{"compound": "[TeO(C6H5O7)(OH)3]²⁻ anion in water", "system": "octahedral, singlet, ligand bound by 1 alcohol O and 1 carboxyl O, protonated at carboxyl O; ligand, in any protonation state: citrate", "method": "B3LYP-D4/C-PCM with no outer waters", "bond length from Te to the ligand's alcohol O [Å]": 1.998, "Te-O(carboxy) bond length [Å]": 2.114, "d(Te–O_oxo) [Å]": 1.872, "length of the shortest Te–OH bond [Å]": 1.968, "longest Te–O(hydroxide) bond length [Å]": 1.973}